Simulation summary

Compound & Space group & Functional & Calculated E_gap [eV] \\
\hline
VAg3Se3S & R3m & r²SCAN+rVV10 & 0.76 \\